{"formula": "adsorbate-free Ge(100) with buckled Ge-Ge dimers in a p(2×2) arrangement", "case": "surface Ge atom (bonded to 3 Ge, and to Si of the adsorbate; 0.3 Å below the adsorbate-free surface's top heavy atom; one of 3 alike) beside the adsorbed product of the step SiCl3* → SiCl2* + Cl* (earlier: Si2Cl6 dissociates at its bond to SiCl3; SiCl3 = trichlorosilyl), 0.78 nm⁻² coverage", "xc": "PBEsol ΔSCF on r2SCAN+rVV10 geometries", "remark": "its lab check passed, but had no case like this; a 3p hole stands in for the 3d one; the product may have lower forms", "Ge 3d5/2 binding energy (referenced to the vacuum level of the adsorbate-free surface, calibrated to one measured line) [eV]": 33.77, "EB(Ge 3d5/2) − EB(substrate Ge 3d5/2) [eV]": -0.05}